{"compound": "Rb2MoWCl12", "space_group": "R-3m", "method": "DFT (r2SCAN)", "remark": "doubtful: the cells may be in different spin or electronic states, so their differences needn't come from the stated change", "ΔH_mix relative to RbWCl6 (R-3m) and RbMoCl6 (R-3m) [meV per atom]": -21.00}